Computed values

non-crystalline SiO₂ carrying 4.1 OH per nm² of surface, C atom (in C12H33HfN4; bonded to 3 H and N; C-N 1.44 Å; one of 3 alike) of reacted Hf(NEtMe)4 (turned into C12H33HfN4 (with H from the slab, on O)), adsorbed at a surface density of 0.69 × 10¹⁴ per cm² / r2SCAN ΔSCF on r2SCAN+rVV10 geometries (remark: its lab check passed, but had no case like this; one small patch, and a learned potential made the glass; the surface is metastable, as it has a lower form; other products may be lower) / C 1s core-electron binding energy (CEBE) from the adsorbate-free substrate's vacuum level on a scale anchored to one measured line 290.02 eV
gaseous trimethyl(methylcyclopentadienyl)platinum (Pt(MeCp)Me3), C atom (bonded to H, 2 C and Pt; C-C 1.41 to 1.43 Å, C-Pt 2.33 Å; one of 2 alike), isolated molecule / r2SCAN ΔSCF on r2SCAN+rVV10 geometries (remark: its lab check passed, but lacked some of these elements) / C 1s photoelectron peak position on a vacuum-referenced binding-energy scale calibrated with one experimental line 290.20 eV / EB(C 1s) − EB(C 1s of C bonded to 4 H in gas-phase CH₄) -0.64 eV / initial-state component of the C 1s binding energy shift with respect to C coordinated by 4 H atoms in gaseous CH₄ 1.18 eV / final-state relaxation contribution to the C 1s chemical shift from carbon bonded to 4 hydrogen atoms in the free CH₄ molecule -1.82 eV